Simulation summary

[Ge(C6H4NO2)(OH)3(H2O)]⁰(aq), distorted octahedral, singlet, ligand bound by 1 carboxyl O and 1 ring N; ligand, in any protonation state: picolinate
functional: B3LYP-D4/C-PCM with no outer waters
Ge–O coordination distance for the bound carboxyl group: 1.953 Å
Ge-N(ring) coordination bond length: 2.053 Å
shortest germanium–hydroxide bond length: 1.822 Å
longest Ge–OH bond length: 1.827 Å
Ge–OH2 bond length: 2.307 Å